DFT results

Within transition-state theory on HSE06-D3(BJ)//r2SCAN+rVV10, the reaction Ge2H6(g) → Ge2H5* + H* (dissociative adsorption) at neighbouring atoms of two dimers in one row (bare Si and bare Si) on otherwise H-covered Si(001)-2×1 (2.36 nm² cell) (remark: r2SCAN+rVV10 missed its lab check on barriers; the saddle may be that of another motion) is found to have a log₁₀ of the rate of crossing the barrier from the gas, per free site, in s⁻¹, at p = 1 Torr and T = 600 °C of 4.0, a log₁₀ of the rate of crossing the barrier from the gas, per free site, in s⁻¹, at p = 1 Torr and T = 800 °C of 3.6, a log₁₀ of the rate of crossing the barrier from the gas, per free site, in s⁻¹, at p = 1 Torr and T = 1000 °C of 3.4, a common logarithm of the rate constant in s⁻¹ for the adsorbed reactant to cross the barrier at 400 °C of 10.9, a common logarithm of the rate constant in s⁻¹ for the adsorbed reactant to cross the barrier at 600 °C of 11.1 and a common logarithm of the rate constant in s⁻¹ for the adsorbed reactant to cross the barrier at 800 °C of 11.2.
Within transition-state theory on RPBE//r2SCAN+rVV10, the reaction O-H* + HfI4 → O-HfI3* + HI (first ligand exchange) on α-cristobalite SiO₂(101) surface with a single-silanol density of 4.9 nm⁻² (1.63 nm² surface cell) (remark: r2SCAN+rVV10 missed its lab check on barriers; a lower path may exist; the products lie above the transition state) is found to have a log₁₀ of the rate of crossing the barrier from the gas, per free site, in s⁻¹, at p = 1 Torr and T = 200 °C of -11.9, a log₁₀ of the rate of crossing the barrier from the gas, per free site, in s⁻¹, at p = 1 Torr and T = 300 °C of -10.0 and a log₁₀ of the rate of crossing the barrier from the gas, per free site, in s⁻¹, at p = 1 Torr and T = 400 °C of -8.7.